DFT results

According to HSE06, Mg6SbPN2 (Fm-3m) has a computed minimum direct band gap of 2.02 eV.

At the r²SCAN+rVV10 level, K2BaGa4Si8Te24 (P422, tetragonal) shows a ΔE_f of -0.36 eV atom⁻¹.